DFT results

## triclinic C12H14Cl4N4O2Pt (P-1, #2), 6 GPa
r2SCAN+D3(BJ) results
calculated smallest direct gap: 1.843 eV

## Y2S3 (Fddd), -2% biaxial strain in the (001) plane
HSE results
calculated smallest direct gap: 2.631 eV
lab value: unstrained Y2S3 (monoclinic, P21/m): band gap = 2.58 eV

## ZnZrF6 (R-3m), on the lattice of CdZrF6
PBE0 results
calculated smallest direct gap: 9.121 eV

## HgGaCl4 (P-1), at 4 GPa
PBEsol+D3(BJ) results
calculated smallest direct gap: 2.613 eV

## trigonal MgCd3Zn2S6 (P3m1, #156)
HSE results
calculated smallest direct gap: 2.511 eV
hole mass (harmonic mean over directions): 0.577 m_e

## Mg4ZnHgAs4 (P3m1), -3% uniaxial strain along [0001]
WC results
remark: doubtful: the gap is so narrow that the bands may be crossed or inverted
calculated smallest direct gap: 0.254 eV

## cubic potassium hexabromotellurate, under uniaxial strain of -3% in the [001] direction
DD-PBE0 results
calculated smallest direct gap: 3.667 eV

## C6H2Cl2O4 (P21/c), at 6 GPa
rVV10 results
calculated smallest direct gap: 0.675 eV

## In2Ga2P3As (Pm)
r2SCAN+rVV10 results
calculated smallest direct gap: 0.669 eV

## trigonal MgGeIn2O5 (P3m1, #156)
HSE results
calculated smallest direct gap: 2.343 eV

## triclinic C4H12Sb10S8 (P-1, #2), 2 GPa
r2SCANh results
remark: doubtful: differences from other cells or methods may come from unequal k-meshes, smearings or other settings
calculated smallest direct gap: 1.701 eV

## rhombohedral ordered In0.125Ga0.375Al0.5Sb (R3m, #160)
HSE results
calculated smallest direct gap: 0.908 eV

## hexagonal WMo2Se4Te2 (P-6m2, #187)
rev-vdW-DF2 results
calculated smallest direct gap: 0.611 eV

## NaTaI6 (C2/m)
GLLB-SC results
calculated smallest direct gap: 1.939 eV

## orthorhombic MgBe3S3Se (Pmm2, #25)
GGA-PBEsol results
calculated smallest direct gap: 2.635 eV

## triclinic SrSbS4 (P-1, #2), +1.5% (001) biaxial strain
HSE results
calculated smallest direct gap: 1.846 eV

## tetragonal Ga2Al4P3Sb3 (P-4m2, #115), -3.6% (001) biaxial strain
HSE results
calculated smallest direct gap: 1.144 eV
energy relative to the unstrained cell: 24.90 meV/atom
mean in-plane stress, positive in tension: -4.627 GPa

## tetragonal ordered In0.2Al0.8As0.8Sb0.2 (I-4m2, #119)
HSE results
calculated smallest direct gap: 1.623 eV
median energy of the optical transitions: 4.756 eV

## triclinic Sb4Ta2O11 (P-1, #2)
GW (G0W0@r2SCAN) results
calculated smallest direct gap: 4.061 eV

## tetragonal ordered Cs0.5Rb0.5PbBr3 (P4/mmm, #123), [110], [001] shear strain component = +2.4%
HSE results
calculated smallest direct gap: 2.277 eV
energy relative to the unstrained cell: 0.313 meV/atom
shear stress: 0.100 GPa

## orthorhombic ordered Cd2Mg0.5Hg0.5BeTe4 (Imm2, #44), [001], [010] shear strain component = +1.2%
HSE results
calculated smallest direct gap: 1.688 eV
hole mass (harmonic mean over directions): 0.274 m_e
energy relative to the unstrained cell: 0.346 meV/atom
shear stress: 0.296 GPa

## ordered W0.5Mo0.5S1.5Se0.5, free-standing 2D crystal
evGW0@r2SCAN results
calculated smallest direct gap: 2.744 eV

## Sr2OTe (P4/nmm), at 6 GPa
MGGAC results
calculated smallest direct gap: 2.458 eV

## orthorhombic ordered Mg0.25Cd0.25Zn0.25Hg0.25S (Pmm2, #25)
HSE results
calculated smallest direct gap: 2.195 eV

## bulk Janus 2H-MoSSe
optB88-vdW results
calculated smallest direct gap: 1.563 eV

## hexagonal SnMg2F6 (P-62m, #189), under uniaxial strain of +0.5% in the [0001] direction
PBE0@PBE results
calculated smallest direct gap: 6.218 eV

## trigonal PbMg2Se2Te (P3m1, #156)
HSE results
calculated smallest direct gap: 1.982 eV

## orthorhombic Sr3VN3 (Cmcm, #63), at the lattice parameters of Sr3NbN3
DD-PBE0 results
calculated smallest direct gap: 1.910 eV

## rhombohedral CH6F6N3As (R-3m, #166), 1.5 GPa
r2SCAN+D3(BJ) results
remark: doubtful: two programs disagree under rVV10
calculated smallest direct gap: 4.006 eV

## tetragonal Ag5F4I (I4/m, #87)
DFT-LDA results
remark: doubtful: the gap is so narrow that the bands may be crossed or inverted
calculated smallest direct gap: 0.540 eV

## rhombohedral CaSnO3 (calcium stannate) (R-3, #148)
M08-SO results
calculated smallest direct gap: 7.680 eV
median energy of the optical transitions: 13.71 eV

## Fr4AgBr3 (Cmmm)
SCAN0 results
calculated smallest direct gap: 3.578 eV
median energy of the optical transitions: 9.178 eV